| Compound | System | Method | Remark | Bader charge of the reacting Cu atom at the transition state [e] | Bader charge of the reacting Ru atom at the transition state [e] | Bader charge of the reacting C atom at the transition state [e] |
|---|---|---|---|---|---|---|
| bare Cu(111) | reaction Ru(tmm)(CO)3 → Ru(tmm)(CO)2* + CO* (Ru(tmm)(CO)3 = tricarbonyl(trimethylenemethane)ruthenium) at a full inhibitor layer of diethyl sulfide (bound by Et2S → C4H9S* + ½ H2; 2.7 per nm²), 1.48 nm² cell | r2SCAN+rVV10 | the inhibitors move aside, over an unknown barrier | 0.11 | 0.62 | 0.65 |